formula; space group; system; theory; remark; ²⁹Si isotropic hf coupling (A_xx + A_yy + A_zz)/3 [MHz]; ²⁹Si anisotropic hyperfine parameter b (with A∥ = a + 2b) [MHz]
3C-SiC; F-43m; P on Si's site next to a vacancy of C, 3C polytype, charge 0, spin 1/2, about Cs symmetry, nucleus: Si with 4 C at 1.87 to 1.89 Å, 3.03 Å from the atom with the most spin; r2SCAN on HSE06 geometries; the isotropic part lacks core polarization; -20.6; -2.80
diamond cubic Si; Fd-3m; Ge on Si's site next to Te on Si's site, charge +1, spin 1/2, about C3v symmetry, nucleus: Si with 4 Si at 2.35 to 2.36 Å, 10.06 Å from the atom with the most spin, mean of 3 alike; DD-PBE0 on HSE06 geometries; "probably depends on the cell's size; sensitive to the k-mesh; the isotropic part lacks core polarization"; -16.3; -0.27